At the r2SCAN level, YCoSi (space group Pnma) shows a formation energy from the elements of -0.66 eV/atom.
At the r2SCAN level, Zr6Ni20P13 (space group P-6) shows a formation energy from the elements of -0.94 eV/atom.
According to r2SCAN, Mg7Zn8In5N5S15 (space group Pmc2_1) has a formation energy from the elements of -0.96 eV/atom.
At the r2SCAN level, Li2HfO3 (space group C2/c) shows a formation energy from the elements of -3.01 eV/atom. In the lab, it shows a formation enthalpy of -1774 kJ/mol (monoclinic, 298 K).
At the r2SCAN level, BeZn2P2 (space group P1) shows a formation energy from the elements of -0.27 eV/atom.
According to PBEsol, Sc6Hg2N (space group Fm-3m) has a formation energy from the elements of -0.81 eV/atom.
According to r2SCAN, Zr2Te (space group P6_3/mmc) has a formation energy from the elements of -0.62 eV/atom.
According to r2SCAN, Ba4PbTi2SnO12 (space group P4/mmm) has a formation energy from the elements of -2.79 eV/atom.
According to PBEsol, Ta2CoNiB2 (space group Pmc2_1) has a formation energy from the elements of -0.68 eV/atom.
According to r2SCAN, Y2Pa3C7 (space group I4/mmm) has a formation energy from the elements of -0.44 eV/atom.
At the r2SCAN level, Ti2AlSi2 (space group Pmmn) shows a formation energy from the elements of -0.61 eV/atom.
At the r2SCAN level, HfTa3Ni3Al5 (space group Cm) shows a formation energy from the elements of -0.49 eV/atom.
According to r2SCAN, Ca2HfGeO6 (space group P2_1/c) has a formation energy from the elements of -3.08 eV/atom.
According to r2SCAN, LuTc2GeC (space group Cmcm) has a formation energy from the elements of -0.43 eV/atom.
According to r2SCAN, VW (space group Pm-3m) has a formation energy from the elements of -0.08 eV/atom.
According to r2SCAN, Zr3SiB5 (space group P-62m) has a formation energy from the elements of -0.86 eV/atom.